First-principles data

| compound | system | theory | remark | binding energy (positive if bound) relative to interstitial H 6.5 Å into the orthorhombic Hf0.5Zr0.5O2 (Fermi level at the VBM of orthorhombic Hf0.5Zr0.5O2) [eV] |
|---|---|---|---|---|
| an O vacancy with added H near the interface of orthorhombic Hf0.5Zr0.5O2(100) on amorphous Al2O3 | 0.0 Å into the amorphous Al2O3 from interface 1 | hybrid DFT (HSE06) | one site in one model; a lower structure may be missing; the passivant doesn't stay bonded at the defect; its depth differs with its charge; not checked against measurements | 0.77 |